Simulation summary

[r²SCAN] L12 SnNi₃ [Pm-3m] (remark: without LO-TO splitting): highest optical phonon frequency at Γ = 261 cm⁻¹
[r²SCAN] blödite-type Na₂Zn(SO₄)₂·4H₂O: frequency of the highest polar LO mode = 3540 cm⁻¹
[HSE06+SOC] Ba₃SeS₂ [Immm], hole carriers: S (900 K, doping 1e+18 cm⁻³) = 767 μV/K, S (900 K, doping 1e+19 cm⁻³) = 569 μV/K, S (900 K, doping 1e+20 cm⁻³) = 372 μV/K, S (900 K, doping 1e+21 cm⁻³) = 185 μV/K
[r2SCAN+SOC] molybdenum tetraphosphide (MoP₄) [C2/c], hole carriers (remark: The undoped crystal's own electrons and holes change the coefficient by 10 μV/K or more up to 10²⁰ per cm³ at 300 K, up to 10²⁰ at 600 K and up to 10²⁰ at 900 K, and the second set's often at heavier doping and lower temperature too. Those values, of which some even have their sign reversed, hang on the overlap, and on giving electrons and holes the same relaxation time. r2SCAN can close a real gap. HSE06 gives these bands a gap of 0.03 eV): S (300 K, doping 1e+18 cm⁻³) = -14 μV/K, S (300 K, doping 1e+19 cm⁻³) = -13 μV/K, S (300 K, doping 1e+20 cm⁻³) = 0 μV/K, S (300 K, doping 1e+21 cm⁻³) = 22 μV/K